Computed values

HCOOH* → HCO* + OH* on CH2CHCHCH2-precovered Ru(0001) (2.0 CH2CHCHCH2/nm²), slab cell with a surface area of 1.02 nm²; harmonic transition-state theory on optB88-vdW//rev-vdW-DF2 (remark: the same calculation in rev-vdW-DF2 missed its lab check on clean surfaces' barriers; an adsorbed state may be short-lived); base-10 logarithm of the per-site reverse rate constant in s⁻¹ at 300 °C and unit coverages: 4.7
the reaction Ir(cyclo[C(CH2CH2)CHCHCHCH])(chd)* → Ir(chd)* + cyclo[C(CH2CH2)CHCHCHCH]* on Ir(100), chd: 1,3-cyclohexadiene; harmonic transition-state theory on optB88-vdW//rev-vdW-DF2 (remark: the same calculation in rev-vdW-DF2 missed its lab check on barriers); base-10 logarithm of the per-site reverse rate constant in s⁻¹ at 300 °C and unit coverages: -0.1
ALD surface step BH3* + I* → BH2* + HI* on Mo(321) with 6.3 nm⁻² of preadsorbed I, slab cell with a surface area of 1.11 nm²; harmonic transition-state theory on r²SCAN+rVV10//rev-vdW-DF2 (remark: the same calculation in rev-vdW-DF2 missed its lab check on clean surfaces' barriers; an adsorbed state may be short-lived; the barrier may be too high, as the path starts above the reactants' lowest state; the layer rearranges into a higher form than its reference, and a lower one may exist); base-10 logarithm of the per-site reverse rate constant in s⁻¹ at 300 °C and unit coverages: 4.7
the reaction Ta(NH)I3* → TaNI3* + H* on N-terminated ε-TaN(10-11); harmonic transition-state theory on r²SCAN+rVV10//rev-vdW-DF2 (remark: the same calculation in rev-vdW-DF2 missed its lab check on barriers; further bonds break past the saddle); base-10 logarithm of the per-site reverse rate constant in s⁻¹ at 300 °C and unit coverages: -14.8
Al(CH3CH(CH2)CH3)3* + RuCl4* → Al(CH3CH(CH2)CH3)3Cl* + RuCl3* on the Al-terminated RuAl(100) surface; harmonic transition-state theory on rev-vdW-DF2 (remark: this method missed its lab check on barriers; a bond is so stretched that an adsorbate may be little more than its pieces; further bonds break past the saddle); base-10 logarithm of the per-site reverse rate constant in s⁻¹ at 300 °C and unit coverages: 6.1
reaction SiH3CH3* → CH3* + SiH3* on Si-terminated NiSi2(111) precovered with 5.2 CH3 per nm², slab cell with a surface area of 1.15 nm²; harmonic transition-state theory on RPBE//rev-vdW-DF2; base-10 logarithm of the per-site reverse rate constant in s⁻¹ at 300 °C and unit coverages: -6.1; log10(reaction probability per collision from the gas) at 300 °C, site blocking by the layer ignored: -26.5
cleavage of adsorbed OH into coadsorbed H and O on an Rh(111) surface with a preexisting O coverage of 9.9 nm⁻², slab cell with a surface area of 1.01 nm²; harmonic transition-state theory on rev-vdW-DF2 (remark: this method missed its lab check on clean surfaces' barriers; the layer rearranges into a higher form than its reference, and a lower one may exist; the search may have missed a lower arrangement of the layer); base-10 logarithm of the per-site reverse rate constant in s⁻¹ at 300 °C and unit coverages: 6.7
splitting of adsorbed SiCl3F into adsorbed SiCl2F and one chlorine adatom on the silicon-terminated (210) face of HfSi (axis lengths b < c < a); harmonic transition-state theory on RPBE//rev-vdW-DF2 (remark: the saddle is mainly another motion than the bond's breaking); base-10 logarithm of the per-site reverse rate constant in s⁻¹ at 300 °C and unit coverages: -6.7; log10 γ at 300 °C, γ = reaction probability per gas-surface collision: -9.2
the reaction AlH(CH3)2* → AlH(CH3)* + CH3* on Al/Sc-terminated Al3Sc(111) precovered with 8.6 CH3 per nm², 1.16 nm² cell; harmonic transition-state theory on optB88-vdW//rev-vdW-DF2 (remark: the same calculation in rev-vdW-DF2 missed its lab check on clean surfaces' barriers; the layer rearranges into a higher form than its reference, and a lower one may exist); base-10 logarithm of the per-site reverse rate constant in s⁻¹ at 300 °C and unit coverages: 7.8
the reaction SiClN(C(CH3)(NCH(CH3)2))(CH(CH3)2)* → SiN(C(CH3)(NCH(CH3)2))(CH(CH3)2)* + Cl* on Ni/Si-terminated NiSi(010) (axes b < a < c); harmonic transition-state theory on RPBE//rev-vdW-DF2 (remark: the surface itself rearranges; may include a sideways shift of the top layer, which this method favours); base-10 logarithm of the per-site reverse rate constant in s⁻¹ at 300 °C and unit coverages: -4.9
HI_ads + O_ads -> OH_ads + I_ads on Ti5Si3(0001) (mixed Si/Ti-terminated); harmonic transition-state theory on r²SCAN+rVV10//rev-vdW-DF2 (remark: the same calculation in rev-vdW-DF2 missed its lab check on barriers; run without spin, with rev-vdW-DF2's change with spin added; the program warned about an electronic state; the barrier may be far too high, as the path may not begin at the reactant's lowest pose); base-10 logarithm of the per-site reverse rate constant in s⁻¹ at 300 °C and unit coverages: -1.6
dissociation of adsorbed Si2H6 into 2 adsorbed SiH3 on the Si-terminated TaSi2(10-12) surface precovered with 9.2 Cl per nm², slab cell with a surface area of 1.53 nm²; harmonic transition-state theory on optB88-vdW//rev-vdW-DF2 (remark: the same calculation in rev-vdW-DF2 missed its lab check on clean surfaces' barriers; the surface itself rearranges; the layer rearranges into a higher form than its reference, and a lower one may exist; the layer has a lower arrangement that the search missed; counts from the reactant's rearranged layer; the top may be too high, as its layer is in a higher form than the reactant's; may include a further rebuilding of the surface; the layer is metastable; only an estimate, as no saddle converged); base-10 logarithm of the per-site reverse rate constant in s⁻¹ at 300 °C and unit coverages: 1.8
cleavage of CoCl2* into CoCl* and Cl* on CoSi(100) with Co/Si termination and 8.5 preadsorbed Cl per nm², slab cell with a surface area of 1.17 nm²; harmonic transition-state theory on RPBE//rev-vdW-DF2 (remark: the surface itself rearranges; the layer rearranges into a higher form than its reference, and a lower one may exist; an adsorbed state may be short-lived; the barrier may be too high, as the path starts above the reactants' lowest state; the products may have a lower form, or attract; only an estimate, as no saddle converged); base-10 logarithm of the per-site reverse rate constant in s⁻¹ at 300 °C and unit coverages: 5.7
Me-amd* + SiCl3* formation from SiCl3N(C(CH3)(NCH3))(CH3)* on (110)-oriented, Co/Si-terminated CoSi2, Me-amd: N,N'-dimethylacetamidinate; harmonic transition-state theory on RPBE//rev-vdW-DF2 (remark: the saddle is mainly another motion than the bond's breaking); base-10 logarithm of the per-site reverse rate constant in s⁻¹ at 300 °C and unit coverages: -12.6; log10 γ at 300 °C, γ = reaction probability per gas-surface collision: -26.6
reaction ZrCp2Cl2* + AlI3* → ZrCp2Cl* + AlClI3* on Al-terminated D023-ZrAl3(110); harmonic transition-state theory on r²SCAN+rVV10//rev-vdW-DF2 (remark: the same calculation in rev-vdW-DF2 missed its lab check on barriers; only an estimate, as no saddle converged; further bonds break past the saddle); base-10 logarithm of the per-site reverse rate constant in s⁻¹ at 300 °C and unit coverages: 13.1
surface reaction cyclo[CH(SiI3)CHCHCHCH](ads) → Cp(ads) + SiI3(ads) on Si-terminated hexagonal MoSi2(10-11); harmonic transition-state theory on r²SCAN+rVV10//rev-vdW-DF2 (remark: the same calculation in rev-vdW-DF2 missed its lab check on barriers; the surface itself rearranges; an adsorbate has partly split); base-10 logarithm of the per-site reverse rate constant in s⁻¹ at 300 °C and unit coverages: -4.0
splitting of Pt(CH3)(CO)2* into co-products Pt(CO)2* and CH3* on the (111) face of platinum; harmonic transition-state theory on optB88-vdW//rev-vdW-DF2 (remark: the same calculation in rev-vdW-DF2 missed its lab check on barriers; the barrier may be too low, as DFT didn't follow the whole path; an earlier saddle may be higher); base-10 logarithm of the per-site reverse rate constant in s⁻¹ at 300 °C and unit coverages: 6.1
reaction SiClN(C(CH3)(NCH3))(CH3)* → Me-amd* + SiCl* on Sc/Si-terminated ScSi(010) (axes c < a < b), Me-amd: N,N'-dimethylacetamidinate; harmonic transition-state theory on r²SCAN+rVV10//rev-vdW-DF2 (remark: the same calculation in rev-vdW-DF2 missed its lab check on barriers; a bond is so stretched that an adsorbate may be little more than its pieces; the barrier may be far too high, as the path may not begin at the reactant's lowest pose); base-10 logarithm of the per-site reverse rate constant in s⁻¹ at 300 °C and unit coverages: -3.4
AlH(CH3)2* → Al(CH3)2* + H* on Cl-precovered Al/Ir-terminated IrAl(110) (7.8 Cl/nm²), slab cell with a surface area of 1.02 nm²; harmonic transition-state theory on r²SCAN+rVV10//rev-vdW-DF2 (remark: the same calculation in rev-vdW-DF2 missed its lab check on clean surfaces' barriers; the saddle has no imaginary mode on a rigid slab; the layer rearranges into a higher form than its reference, and a lower one may exist; the saddle is mainly another motion than the bond's breaking); base-10 logarithm of the per-site reverse rate constant in s⁻¹ at 300 °C and unit coverages: 5.5